crystal, space group, case, theory, result
orthorhombic In₂AlP₂Sb(010), No. 44, 10.6-Å-thick slab, PBEsol, mean nearest-neighbor separation 2.517 angstrom; film thickness (nucleus to nucleus) 9.240 angstrom; closest atom–atom distance 2.397 angstrom
Tl2O, R-3m, "sheet, 4 layers", PBE+D3(BJ), mean nearest-neighbor separation 2.554 angstrom; distance between the outermost atomic planes 22.05 angstrom; avg. interlayer spacing 6.332 angstrom